{"compound": "SnHgSTe", "space_group": "P2/m", "method": "PBEsol", "density of states within about 0.2 eV of the Fermi level [states/eV per atom]": 0.295}
{"compound": "CuNi2Pd4Co", "space_group": "P4mm", "system": "under biaxial strain of +2% in the (001) plane", "method": "HSE06", "remark": "doubtful: it relaxed to a cell whose proportions differ from the given one's by over 8%", "density of states within about 0.2 eV of the Fermi level [states/eV per atom]": 0.418, "spin polarisation near the Fermi level [%]": -58.13, "largest spin moment on one atom [μB]": 2.310, "energy relative to the unstrained cell [meV/atom]": 2.355, "mean in-plane stress, positive in tension [GPa]": 0.124}
{"compound": "Pt5ScP", "space_group": "P4/mmm", "method": "HISS", "density of states within about 0.2 eV of the Fermi level [states/eV per atom]": 0.120}
{"compound": "Zn2MgS2Se", "space_group": "I4mm", "method": "r2SCAN", "density of states within about 0.2 eV of the Fermi level [states/eV per atom]": 0.068}
{"compound": "Au3AgSb", "space_group": "C2/c", "method": "LDA", "density of states within about 0.2 eV of the Fermi level [states/eV per atom]": 0.366}
{"compound": "NiPd2Fe", "space_group": "P2/m", "method": "r2SCAN", "density of states within about 0.2 eV of the Fermi level [states/eV per atom]": 0.724, "mean Fermi velocity [10⁵ m/s]": 3.925, "spin polarisation near the Fermi level [%]": -63.89, "largest spin moment on one atom [μB]": 3.275}
{"compound": "PbCoNi2", "space_group": "F-43m", "method": "LDA", "density of states within about 0.2 eV of the Fermi level [states/eV per atom]": 1.497, "mean Fermi velocity [10⁵ m/s]": 1.787, "spin polarisation near the Fermi level [%]": -38.78, "largest spin moment on one atom [μB]": 0.456}
{"compound": "Ti2TaV3C4", "space_group": "P-3m1", "method": "mBEEF", "density of states within about 0.2 eV of the Fermi level [states/eV per atom]": 0.460, "spin polarisation near the Fermi level [%]": 22.92, "largest spin moment on one atom [μB]": 1.140}
{"compound": "Ga2CuHf6", "space_group": "P-62m", "method": "HSE06", "density of states within about 0.2 eV of the Fermi level [states/eV per atom]": 0.550}
{"compound": "RuCo8", "space_group": "I4/mmm", "method": "r²SCAN+rVV10", "density of states within about 0.2 eV of the Fermi level [states/eV per atom]": 0.681, "spin polarisation near the Fermi level [%]": -52.00, "largest spin moment on one atom [μB]": 1.993}
{"compound": "PdIrScB2", "space_group": "I-4m2", "method": "r²SCAN+SOC", "density of states within about 0.2 eV of the Fermi level [states/eV per atom]": 0.302}
{"compound": "hcp lutecium", "system": "uniaxial strain ∥ [11-20]: -0.75%", "method": "WC", "density of states within about 0.2 eV of the Fermi level [states/eV per atom]": 1.728, "mean Fermi velocity [10⁵ m/s]": 2.901}